[r2SCAN] Hf15SnO32 (Im-3m): crystallographic density Dx = 10.72 g cm⁻³, energy relative to competing phases = 96 meV atom⁻¹
[r2SCAN] Fe6Ge5 (C2/m): crystallographic density Dx = 8.00 g cm⁻³, energy relative to competing phases = 103 meV atom⁻¹, cohesive energy of the solid = 4.26 eV atom⁻¹, DOS at the Fermi level = 0.42 per eV per atom
[rVV10] 1T-ZrTe2 (P-3m1): crystallographic density Dx = 6.07 g cm⁻³, energy relative to competing phases = -66 meV atom⁻¹, DOS at the Fermi level = 0.31 per eV per atom [lab value: density = 6.38 g/cm³]
[r2SCAN] Ti2CoS4 (C2/m): crystallographic density Dx = 4.12 g cm⁻³, cohesive energy of the solid = 5.04 eV atom⁻¹, DOS at the Fermi level = 0.377 per eV per atom
[r2SCAN] Pr3BiO4Br4 (P4mm): crystallographic density Dx = 6.43 g cm⁻³, energy relative to competing phases = -6 meV atom⁻¹
[r2SCAN+U+rVV10] BaNi2As2O8 (R-3): crystallographic density Dx = 5.39 g cm⁻³, energy relative to competing phases = -24 meV atom⁻¹
[r2SCAN] HfAl2O5 (Cmcm): crystallographic density Dx = 5.87 g cm⁻³, energy relative to competing phases = 96 meV atom⁻¹, cohesive energy of the solid = 6.87 eV atom⁻¹
[r2SCAN] Ta2MgO6 (Pbcn): crystallographic density Dx = 7.86 g cm⁻³, energy relative to competing phases = -46 meV atom⁻¹, cohesive energy of the solid = 6.96 eV atom⁻¹
[r2SCAN] Ti9ScN9 (P-1): crystallographic density Dx = 5.19 g cm⁻³, energy relative to competing phases = 18 meV atom⁻¹, cohesive energy of the solid = 6.60 eV atom⁻¹, DOS at the Fermi level = 0.40 per eV per atom
[r2SCAN] AlAgPd2 (I4/mmm): crystallographic density Dx = 9.59 g cm⁻³, cohesive energy of the solid = 4.19 eV atom⁻¹, DOS at the Fermi level = 0.227 per eV per atom
[r2SCAN+rVV10] Ag2MgSiS4 (Pc): crystallographic density Dx = 3.84 g cm⁻³, energy relative to competing phases = 16 meV atom⁻¹, cohesive energy of the solid = 3.94 eV atom⁻¹
[r2SCAN+rVV10] Ru15HgC64O64 (C2/m): crystallographic density Dx = 2.60 g cm⁻³, energy relative to competing phases = 256 meV atom⁻¹, cohesive energy of the solid = 6.06 eV atom⁻¹
[r2SCAN] cubic perovskite MoBaO3: crystallographic density Dx = 7.01 g cm⁻³, energy relative to competing phases = -24 meV atom⁻¹, cohesive energy of the solid = 5.88 eV atom⁻¹, DOS at the Fermi level = 0.31 per eV per atom [lab value: density = 7.079 g/cm³ (perovskite type, X-ray cell volume)]
[r2SCAN+rVV10] HoNaTe2 (R-3m): crystallographic density Dx = 5.98 g cm⁻³, energy relative to competing phases = -110 meV atom⁻¹
[r2SCAN+rVV10] Ruddlesden-Popper Sr2ZrO4 (I4/mmm): crystallographic density Dx = 5.11 g cm⁻³, energy relative to competing phases = 39 meV atom⁻¹, cohesive energy of the solid = 6.46 eV atom⁻¹
[r2SCAN] HfCaTlF7 (Cmcm): crystallographic density Dx = 5.69 g cm⁻³, energy relative to competing phases = -2 meV atom⁻¹, cohesive energy of the solid = 5.41 eV atom⁻¹